First-principles data

Formula; Symmetry; System; Method; Remark; Result
monoclinic CoNi2Cu3Sn2 intermetallic; Pm; +3% uniaxial strain parallel to [100]; DFT (LDA); -; "N(E) within ~0.2 eV of EF 0.598 states/eV per atom; strain energy per atom 3.875 meV atom⁻¹; uniaxial tensile stress (negative in compression) 3.209 GPa"
orthorhombic Fe7Mn intermetallic; Cmmm; -; DFT-PBE; -; "N(E) within ~0.2 eV of EF 1.012 states/eV per atom; spin polarization ratio near the Fermi energy 45.85 %; maximum site-projected spin moment 2.228 μ_B"
cubic Mn2CoSn intermetallic; F-43m; -; DFT-PBEsol; -; "N(E) within ~0.2 eV of EF 1.392 states/eV per atom; average Fermi velocity 2.039 10⁵ m/s; spin polarization ratio near the Fermi energy -55.11 %; maximum site-projected spin moment 2.969 μ_B"
rocksalt zinc monoselenide; -; -; PBE+D3(BJ); doubtful; N(E) within ~0.2 eV of EF 0.282 states/eV per atom
W2MoC2Si; Amm2; +4.5% shear strain between [001] and [010]; DFT (LDA); -; "N(E) within ~0.2 eV of EF 0.419 states/eV per atom; strain energy per atom 3.240 meV atom⁻¹; shearing stress (τ) 2.115 GPa"
trigonal Ge3C; P3m1; -; GFN1-xTB (tight binding); -; "N(E) within ~0.2 eV of EF 0.075 states/eV per atom; Hill-averaged shear modulus GH 36.50 GPa; polycrystalline Young's modulus (Hill) 97.01 GPa; C11 136.1 GPa; C12 76.39 GPa; C13 58.55 GPa"
trigonal HfNb2C2Si; P3m1; -; LDA+SOC; -; N(E) within ~0.2 eV of EF 0.448 states/eV per atom
Ti3Al; I4/mmm; -; revTPSS; -; "N(E) within ~0.2 eV of EF 1.006 states/eV per atom; average Fermi velocity 2.151 10⁵ m/s"
cubic LaYTi2O6 (lanthanum yttrium titanium oxide); Fm-3m; -; DFT-r2SCAN; -; N(E) within ~0.2 eV of EF 0.393 states/eV per atom
δ-tungsten mononitride; -; -; PBE+SOC; -; "N(E) within ~0.2 eV of EF 0.552 states/eV per atom; average Fermi velocity 6.359 10⁵ m/s"
orthorhombic Ti2TaAl3 intermetallic; Pmmm; -; DFT-PBEsol; -; N(E) within ~0.2 eV of EF 0.648 states/eV per atom
tetragonal Hf2Au intermetallic; I4/mmm; -0.75% (001) biaxial strain; SCAN; -; "N(E) within ~0.2 eV of EF 0.313 states/eV per atom; average Fermi velocity 5.617 10⁵ m/s"
orthorhombic YNbCoAu intermetallic; Amm2; -; DFT (LDA); -; "N(E) within ~0.2 eV of EF 0.535 states/eV per atom; average Fermi velocity 3.425 10⁵ m/s"
Hg2CrGe2; Imm2; -; DFT-PBE; -; "N(E) within ~0.2 eV of EF 0.349 states/eV per atom; spin polarization ratio near the Fermi energy 20.69 %; maximum site-projected spin moment 3.651 μ_B"
hexagonal Al2B2N3P; P-6m2; -; r2SCAN+rVV10; doubtful; N(E) within ~0.2 eV of EF 0.091 states/eV per atom
orthorhombic Mn3Fe5 intermetallic; Cmm2; 9 GPa; DFT-PBEsol; -; "N(E) within ~0.2 eV of EF 1.304 states/eV per atom; spin polarization ratio near the Fermi energy 40.07 %; maximum site-projected spin moment 2.075 μ_B"